Calculated properties

Formula; Space group; Case; Functional; Density of states within about 0.2 eV of the Fermi energy [states/eV per atom]
Ni6BSn2(111) surface; Fm-3m, #225; 8.7 Å thick; HSE06; 0.410